formula, system, functional, remark, "final-state energy with products adsorbed, relative to reactants at infinite separation [eV]", ΔE_rxn (separated reactants → separated products) [eV]
a-HfO2 (6.7 OH/nm²), "reaction O-[C3H9Si]* + InCp → O-In* + [C3H9Si]C5H5 (InCp = (cyclopentadienyl)indium) at a full inhibitor layer of (dimethylamino)trimethylsilane (bound by SiMe3(NMe2) + H* → SiC3H9* + C2H7N; 2.5 per nm²), slab cell with a surface area of 1.19 nm²", rev-vdW-DF2//r²SCAN+rVV10, not checked against measurements; one patch of a glass that a learned potential made, 0.45, 0.66